compound; case; functional; remark; result
reaction Ru(EtCp)(dmpd)* + O* → Ru(cyclo[C(CHCH3)CHCHCHCH])(dmpd)* + OH* on Ru(0001); dmpd: 2,4-dimethylpentadienyl; RPBE//rev-vdW-DF2; "this method puts whole depositions too far uphill; an adsorbed state has a lower form, perhaps behind a barrier"; reaction energy with each species adsorbed separately -0.44 eV
reaction Cu(hfac)(vtms)* → Cu(vtms)* + hfac* on Al-terminated θ-CuAl2(001); hfac: hexafluoroacetylacetonate, vtms: vinyltrimethylsilane, SiC5H12; optB88-vdW//rev-vdW-DF2; "this method puts whole depositions too far uphill; the surface itself rearranges"; reaction energy with each species adsorbed separately -1.06 eV
CH3N(CH2)CH2C(CH3)(O)O* dissociation into CH3N(CH2)CH2* and CH3C(O)O* on Cu(111); -; rev-vdW-DF2; not checked against measurements; reaction energy with each species adsorbed separately -0.39 eV
H transfer from adsorbed EtCpH to the Rh(111) surface to form adsorbed EtCp; EtCpH: 1-ethylcyclopentadiene; r²SCAN+rVV10//rev-vdW-DF2; "not checked against measurements; the slab's lower magnetic state isn't used"; reaction energy with each species adsorbed separately -0.71 eV
SiBCN glass (H atomic fraction 8%, model stoichiometry Si28B24N54C8H10); reaction Si-C + HBr → Si-Br + H-C of one molecule with one Si-C bond, at one 1.77 Å bond picked for a low product, with the attacked Si bonded to 2 N and 1 C, and the leaving C to 1 B and 2 Si at angles of 110° and 117° to the bond; rev-vdW-DF2 on r²SCAN+rVV10 geometries; "the same calculation in r2SCAN+rVV10 missed its lab check on reaction energies; the glass is a bond-switching model; other bonds change too; this glass's gap and easiest reactions may be those of defects; the molecule splits at another bond first; the attacked bond doesn't fully break"; ΔrE relative to the infinitely separated molecule and glass, negative if exoergic -2.63 eV
otherwise H-covered Si(001)-2×1; reaction H* + Br* → HBr(g) (recombinative desorption) at neighbouring atoms of two dimers in one row (Si-H and Ge-Br), 2.36 nm² cell; rev-vdW-DF2//r²SCAN+rVV10; not checked against measurements; reaction energy to the separated products 2.77 eV
Si(100)-(2×1) surface with one NH2 and one H per dimer and all NH2 groups aligned on one side of the row; reaction aniline → NHPh* + H* (by N-H scission, opening one of the surface's Si-Si bonds), 1.18 nm² cell; HSE06-D3(BJ)//r²SCAN+rVV10; not checked against measurements; reaction energy with the products still adsorbed, referenced to the separated reactants -0.69 eV
TiN(111) + 1 ML O (next-layer N sites) + 1/3 ML H (on O); reaction O-H* + MoF6 → O-MoF5* + HF, 0.93 nm² cell; optB88-vdW//r²SCAN+rVV10; not checked against measurements; "reaction energy with the products still adsorbed, referenced to the separated reactants -0.97 eV; reaction energy from the separated reactants to the separated products -0.94 eV; desorption energy of the gaseous by-product 0.03 eV"